Simulation summary

crystal; space group; theory; volume per atom [A^3/atom]
BaSrMg2Ge2; Pmn2_1, orthorhombic; DFT (PBE); 28